First-principles data

Crystal  Symmetry  Case  Theory  Remark  Highest-frequency Γ mode without LO–TO splitting [cm-1]
Au5 Sc1 Si1  #123  -  MACE-MPA-0 (machine-learned potential)  without LO-TO splitting  223
Ga2 La1 Pd1 Si1  #44  -  PET-OMat-S (machine-learned potential)  without LO-TO splitting  310
Ni3 Pd1  #221  on the lattice of Ni3Fe  HISS  without LO-TO splitting  317
InGaAlP3  P3m1  +1% biaxial strain in the (0001) plane  DFT (r2SCAN)  without LO-TO splitting  439
Ag1 Hf3  #123  -  HSE12s  without LO-TO splitting  150
Mg2NiAg  Fm-3m  -  MACE-MPA-0 (machine-learned potential)  without LO-TO splitting  250
Ge1 Ru1  #221  -  DFT-PBEsol  without LO-TO splitting  169
B2 LaIn  -  -  optB88-vdW  without LO-TO splitting  103